{"formula": "3R-calcium disilicide", "sg": "R3̄m", "case": "Ga replacing Si (Ga_Si), -1.2% biaxial strain in the (0001) plane, 1/32 doping", "xc": "r2SCAN meta-GGA", "substitution energy [eV]": 0.14}
{"formula": "MgCdS₂ (112̄0) surface", "sg": "P3m1", "case": "slab thickness = 8.2 Å", "xc": "HSE06 hybrid DFT", "calculated bandgap energy [eV]": 3.48}
{"formula": "InAl2P3", "sg": "Cmc21", "case": "(100) surface, 6.0 Å film", "xc": "MACE-MPA-0 (machine-learned potential)", "surface energy σ [J m-2]": 0.72}
{"formula": "CaBi₂Pb", "sg": "P4/mmm", "xc": "r2SCAN meta-GGA", "density of electronic states g(E) within roughly 0.4 eV on either side of the Fermi level [states/eV per atom]": 0.505}
{"formula": "rock salt lutetium monoselenide (110) surface", "case": "slab thickness = 4.0 Å", "xc": "PBE+D4", "WF [eV]": 3.18}
{"formula": "NiZnSe₂", "sg": "R3̄m", "xc": "DFT (PBE)", "ΘD (elastic) [K]": 274.5}
{"formula": "RuPdSi₄", "sg": "R3̄m", "case": "neutral interstitial Pd (Pdᵢ), 24-atom simulation cell", "xc": "DFT (PBE)", "density of electronic states g(E) within roughly 0.4 eV on either side of the Fermi level [states/eV per atom]": 0.301}
{"formula": "Ga3AlP2As2", "sg": "Cm", "case": "(010) surface, 7.9 Å film", "xc": "DFT (PBE)", "ionization potential [eV]": 5.30}
{"formula": "24H-cadmium iodide", "case": "two-dimensional crystal, 1-layer slab", "xc": "r2SCAN+D3(BJ)", "calculated bandgap energy [eV]": 2.90, "experimental value": "bulk CdI2 (phase not stated): band gap 3.5 eV"}
{"formula": "titanium nitride (TiN)", "case": "slab cut parallel to the (110) plane, thickness ≈ 8 Å, Hf substituted for the outermost Ti", "xc": "PBE+rVV10L", "WF [eV]": 3.80}
{"formula": "TiMo₃S₄Te₄", "sg": "P3m1", "case": "neutral Te antisite on the S site (Te_S) (site 1 of 4), 36-atom simulation cell", "xc": "PBE+D3(BJ)", "density of electronic states g(E) within roughly 0.4 eV on either side of the Fermi level [states/eV per atom]": 0.373}
{"formula": "InGaAl4P6", "sg": "P3m1", "xc": "DFT-LDA", "bulk modulus B [GPa]": 85}
{"formula": "CoCuAl (110) surface", "sg": "F4̄3m", "case": "slab thickness = 7.7 Å", "xc": "DFT-LDA", "WF [eV]": 4.72}
{"formula": "Ta₂NbGe₆", "sg": "C222", "xc": "DFT (PBE)", "density of electronic states g(E) within roughly 0.2 eV on either side of the Fermi level [states/eV per atom]": 0.392}
{"formula": "GeSi₃O₈", "sg": "P2/m", "case": "Al replacing Si (Al_Si) (site 1 of 2), substituted fraction x = 1/12", "xc": "r2SCAN+rVV10", "remark": "doubtful: it includes the strain energy of another functional's geometry", "substitution energy [eV]": 0.82}
{"formula": "Mg3ZnSn2Ge2N8", "sg": "P1", "xc": "DFT (PBE)", "electron effective mass m* [m_0]": 0.17}